Calculated properties

r²SCAN+SOC predicts that MgVO3 (No. 63) (-3% uniaxial strain parallel to [001]) has a net magnetic moment μ of 0.20 μ_B/atom.

GFN1-xTB (tight binding) gives B5N2P2As (No. 119) (at a pressure of 7.5 GPa) a minimum optical phonon frequency ω_min at the Γ point (imaginary modes negative) of 170.4 1/cm.